DFT results

formula & case & functional & remark & surface-normal component of the infrared intensity per cell [km/mol] \\
\hline
α-quartz SiO$_{2}$(10$\bar{1}$0) (7.6 vicinal silanols nm⁻²) & band of the rock of CH3 bonded to Si (mixed with the antisymmetric Si-C stretch of CH3 bonded to Si; the 2nd highest in wavenumber of 3 such; 2 modes per cell) at the reacting site after the step O-H* + SiMe3(NMe2) → O-SiMe3* + HNMe2, 1.3 nm² cell & r2SCAN+rVV10 & not checked against measurements; the product may have lower forms & 1.2 \\